Crystal & System & Method & Remark & Result \\
\hline
monoclinic ZrO2 & Ni_Zr, spin-1 center in the -2 charge state, symmetry close to C1 & HSE06 & - & total spin-up minus spin-down population of the Ni atoms 1.77 electrons; total spin-up minus spin-down population of the O atoms 0.22 electrons; total spin-up minus spin-down population of the Zr atoms 0.02 electrons \\
Si(001)-(2×1) slab with the remaining surface sites passivated by hydrogen & gain peak (mostly the antisymmetric Ge-H stretch of GeH3 bonded to Ge) in the infrared difference spectrum (after less before, reacting groups only, field normal to the surface, 20 cm-1 line width) of the step Ge2H6(g) → Ge2H5* + H* (at the two atoms of one dimer (bare Si and bare Si)), 2.4 nm² surface cell & r2SCAN+rVV10 & not checked against measurements; the product may have lower forms & increase in IIR per cell, reported as one line of the same peak amplitude 81 km/mol \\